Calculated properties

## Sr2Cu3GaSn4 [P-4m2]
DFT (r2SCAN) results
formation energy per atom: -0.4 eV atom⁻¹

## C₄H₁₂AlN [#14]
r²SCAN+rVV10 results
formation energy per atom: -0.2 eV atom⁻¹

## KTlSn2F6 [C2/c]
DFT (r2SCAN) results
formation energy per atom: -2.4 eV atom⁻¹

## RhIr3 [Cmmm]
DFT (r2SCAN) results
formation energy per atom: 0.0 eV atom⁻¹